beta-SnS in Cmcm, +0.8% uniaxial strain along [010]
functional: rev-vdW-DF2
photon energy at which the absorption coefficient reaches 10 μm⁻¹: 1.308 eV
589 nm reflectivity: 54.42 %
index of refraction n for 589 nm light: 5.262
optical extinction coefficient at a wavelength of 589 nm: 2.639
index of refraction n for 193 nm light: 0.945
optical extinction coefficient at a wavelength of 193 nm: 1.978
experiment: unstrained SnS (orthorhombic): refractive index 3.6 (single crystal, infrared, extrapolated to zero wavelength, excluding lattice and free-carrier parts, infrared reflection)

Nb₂GaAlO₈ in Cm, uniaxial strain ε = -0.5% along [001]
functional: DFT-HSE06
calculated bandgap energy: 5.0 eV

CaSr₂NSb in Imma
functional: DFT-r2SCAN
electron effective mass m*: 0.17 m₀

zinc telluride (ZnTe) in P6₄22
functional: DFT-r2SCAN
C33: 97.86 GPa
C44: 32.15 GPa
ν_H: 0.261
longitudinal sound velocity v_l (polycrystalline): 3.914 km/s
transverse sound velocity v_t of the polycrystalline aggregate: 2.225 km/s
Debye temperature from elastic constants: 249.5 K
experiment: ZnTe (F-43m): Poisson's ratio 0.31, longitudinal speed of sound 3.8 km/s (298 K), Debye temperature 223 K